First-principles data

| formula | symmetry | functional | magnetic moment per atom [μB/atom] |
|---|---|---|---|
| Cs3In4Bi4 | I4/mmm | r2SCAN+rVV10 | 0.00 |
| monoclinic AsNiP7 | C2/m | r2SCAN+rVV10 | 0.00 |
| K3BAs2 | R-3c | r2SCAN+rVV10 | 0.00 |
| Ca4In3Ge4 | C2/m | DFT (r2SCAN) | 0.00 |
| LiAgAs2Te4 | P21/m | r2SCAN+rVV10 | 0.00 |
| rhombohedral HgIn | R-3m | r2SCAN+rVV10 | 0.00 |
| CsH2PO4 | Fdd2 | r2SCAN+rVV10 | 0.00 |
| orthorhombic Ba4O16Si3Ti3 | Cmc2_1 | DFT (r2SCAN) | 0.00 |
| LaMgSnH | P-6m2 | DFT (r2SCAN) | 0.00 |
| monoclinic CaGeI4 | P2_1/m | optB88-vdW | 0.00 |
| KBaOs4P4 | Cmmm | DFT (r2SCAN) | 0.00 |
| monoclinic As2RhRu | P2_1/m | DFT (r2SCAN) | 0.00 |